First-principles data

4H-SiC covered by amorphous Hf₀.₉Ga₀.₁O₁.₄₂N₀.₃₅ was studied in r2SCAN meta-GGA (remark: a learned potential made the glass), where its density of the dielectric equals 9.037 g/cm³ and its optical dielectric constant of the insulator equals 4.696.
Within r²SCAN+rVV10, TiN (001) with a Cu₃Au (111) overlayer is found to have an ideal work of separation of 1.74 J/m^2, an adhesion work (no more than twice the surface energy of the metal) of 1.74 J/m^2, a contact angle θ of 86 deg and an interfacial spacing d of 2.57 angstrom.
the junction between Cd₀.₆₂₅Mg₀.₃₇₅S₀.₇₅Te₀.₂₅ and InAs₀.₅P₀.₅ on InP(110) was studied in HSE06+SOC, where its valence band offset E_v(first layer) − E_v(second layer) equals -0.731 eV, its computed E_g(first layer) equals 1.887 eV and its computed E_g(second layer) equals 0.860 eV.
Within r²SCAN+rVV10 with HSE06 band edges, F-43m ZnSe(110) on Cm AlGa3N4(010) [wurtzite (11-20)] is found to have a valence band offset E_v(film) − E_v(substrate) of 0.73 eV and a conduction band offset E_c(film) − E_c(substrate) of -0.66 eV.
Within HSE06 hybrid DFT, S replacing Si at the interface between Si(001) and SiO₂, dimer interface model (1.69 × 10¹⁴ atoms per square centimeter) (remark: another sort of site lies lower; energies inside the oxide are probably several eV too high; a lone dopant may differ; an idealized interface; this method failed its lab check) is found to have an energy change on moving the impurity from the main interface site to a substitutional site in the silicon interior of 1.13 eV, a ΔE (substituting for Si in Si atomic layer 2, relative to the main interface site) of 0.00 eV, an E(X_O, interface) − E(X, main interface site) of -1.66 eV and a relative energy (Si site in bulk-like SiO₂ vs. main interface site) of 8.23 eV.
orthorhombic Sr₂Nb₂O₇ (010) on top of perovskite YScO₃ (001) was studied in r²SCAN+rVV10 with HSE06 band edges, where its valence band offset E_v(film) − E_v(substrate) equals -1.90 eV and its conduction band offset E_c(film) − E_c(substrate) equals -4.15 eV.
cubic Lu₂O₃ (100) deposited on orthorhombic AlInN₂ (010) [wurtzite (10-10)] was studied in r²SCAN+rVV10, where its ideal work of separation equals 1.72 J/m^2, its minimum distance across the interface d_min equals 2.07 angstrom and its dipole-induced potential shift at the interface equals -1.34 eV.
hexagonal Hf₅Ge₃ (101̄0) deposited on double perovskite Ca₃WO₆ (010) was studied in r²SCAN+rVV10 (remark: this method failed a lab check: work of separation), where its ideal work of separation equals 2.94 J/m^2.
cubic CuBr (110) on top of zinc-blende BeTe (110) was studied in r²SCAN+rVV10 (remark: not checked against measurements), where its valence band offset E_v(film) − E_v(substrate) equals 0.02 eV and its conduction band offset E_c(film) − E_c(substrate) equals -1.15 eV.
rhombohedral InSe (0001) deposited on orthorhombic SrV₂O₆ (001) was studied in r²SCAN+rVV10, where its ideal work of separation equals 0.25 J/m^2, its minimum distance across the interface d_min equals 3.11 angstrom and its dipole-induced potential shift at the interface equals 0.05 eV.
amorphous La0.6Zn0.4O1.3 on GaN was studied in r2SCAN meta-GGA (remark: a learned potential made the glass), where its density of the dielectric equals 5.912 g/cm³ and its optical dielectric constant of the insulator equals 4.109.
Within r²SCAN+rVV10, SiO₂ (101) [P4₁2₁2] (distorted by relaxation) deposited on hexagonal Ti (0001) (remark: this method missed its lab check) is found to have an ion-clamped dielectric constant of the film perpendicular to its plane of 2.26.
Within r²SCAN+rVV10, InTaO₄ (010) with a Ni (111) overlayer (remark: this method failed a lab check: a work of adhesion's change between two substrates) is found to have an ideal work of separation of 1.72 J/m^2, an adhesion work (no more than twice the surface energy of the metal) of 1.72 J/m^2 and a contact angle θ of 108 deg.
the Sc₃Si₅/Si (111) contact, with interfacial N was studied in r2SCAN meta-GGA, where its γ_int equals 0.18 J/m^2.
cubic AlAs (110) deposited on tetragonal InGaP₂ (112) [zincblende (110)] was studied in r²SCAN+rVV10, where its work of separation W_sep equals 1.94 J/m^2, its closest atomic contact across the interface equals 2.36 angstrom and its dipole-induced energy shift at the interface equals -0.02 eV.
Within r²SCAN+rVV10 with HSE06 band edges, the cubic TiRu (100)/tetragonal BaZrN₂ (001) contact (remark: this method failed a lab check: a barrier's change between two metals on one substrate) is found to have an E_c − E_F at the interface of -0.23 eV and an E_F − E_v at the interface of 2.21 eV.
ZrNi2Si2 on SiGe(110) was studied in r²SCAN with HSE06 band edges (remark: this method failed its lab check), where its E_c − E_F at the interface equals 0.71 eV and its E_F − E_v at the interface equals 0.32 eV.
Within r²SCAN+rVV10, tetragonal Cu₂WS₄ (001) deposited on trigonal CaSb₂O₆ (101̄2) is found to have an ideal work of separation of 0.32 J/m^2, a minimum distance across the interface d_min of 2.90 angstrom and a dipole-induced potential shift at the interface of -0.72 eV.
Within r²SCAN+rVV10 with HSE06 band edges, P-3m1 PtSe2(0001) on Pnma SrTa2O6(101) (remark: this method failed a lab check: a barrier's change between two metals on one substrate) is found to have an E_c − E_F at the interface of 2.86 eV and an E_F − E_v at the interface of 1.94 eV.
orthorhombic BaH₂ (011) deposited on cubic La₂O₃ (110) was studied in r²SCAN+rVV10, where its ideal work of separation equals 0.75 J/m^2, its minimum distance across the interface d_min equals 2.35 angstrom and its dipole-induced potential shift at the interface equals 1.09 eV.
crystalline W3ZrC4 on amorphous HfO2 with 2 O/nm² between them was studied in r2SCAN meta-GGA (remark: a learned potential made the glass; this method failed its lab check), where its gate electrode EWF equals 4.880 eV.
GaN covered by amorphous Si₀.₅Zr₀.₅O₁.₂₂N₀.₅₂ was studied in r²SCAN with hybrid band edges (remark: a learned potential made the glass; this method failed a lab check: barrier for electrons), where its conduction band offset (insulator relative to the semiconductor) equals 1.591 eV.
Within r²SCAN+rVV10 with HSE06 band edges, zinc-blende AlSb (110) on top of cubic InP (110) (remark: this method missed its lab check) is found to have a conduction band offset E_c(film) − E_c(substrate) of 0.91 eV.
Within r²SCAN+rVV10, cubic VN (100) deposited on hexagonal PrBr₃ (101̄1) is found to have a minimum distance across the interface d_min of 2.76 angstrom and a dipole-induced potential shift at the interface of -0.22 eV.
Within r²SCAN with hybrid band edges, ML MoS₂ covered by amorphous Sc₀.₆Y₀.₄O₁.₅ (remark: a learned potential made the glass; this method failed its lab check) is found to have a conduction band offset (insulator relative to the semiconductor) of 3.191 eV and a valence band offset (hole barrier) of 0.532 eV.
crystalline Mo₃W deposited on amorphous ZrO₂, interfacial oxygen 7 nm⁻² was studied in r²SCAN with HSE06 band edges (remark: a learned potential made the glass; doubtful), where its E_F − E_v at the interface equals 3.644 eV.
GaN (101̄0) with a Co (0001) overlayer was studied in r²SCAN+rVV10 with HSE06 band edges, where its E_c − E_F at the interface equals 1.35 eV.
the C15 HfMo₂ (111)/cubic Mg₂Ge (111) contact was studied in r²SCAN+rVV10 with HSE06 band edges (remark: this method failed a lab check: a barrier's change between two metals on one substrate), where its E_c − E_F at the interface equals -0.01 eV and its E_F − E_v at the interface equals 0.43 eV.
Zr3In on Si(110) was studied in r2SCAN meta-GGA, where its γ_int equals -0.34 J/m^2.
Within HSE06+SOC, the junction between Al₀.₂₅Ga₀.₇₅As and GaAs₀.₈₇₅Sb₀.₁₂₅ on GaAs(001) is found to have a conduction band offset E_c(second layer) − E_c(first layer) of -0.205 eV, a valence band offset E_v(first layer) − E_v(second layer) of -0.362 eV, a computed E_g(first layer) of 1.623 eV and a computed E_g(second layer) of 1.057 eV.
Within r²SCAN with HSE06 band edges, the YSb/BP (001) contact (remark: this method failed a lab check: a barrier's change between two contacts on one III–V crystal; this method failed a lab check: a barrier's change between two nitrides or other such compounds on Si or Ge) is found to have an E_c − E_F at the interface of 1.16 eV and an E_F − E_v at the interface of 0.79 eV.
Within r²SCAN+rVV10, YOF (0001) with an Al (111) overlayer is found to have an interfacial spacing d of 2.25 angstrom.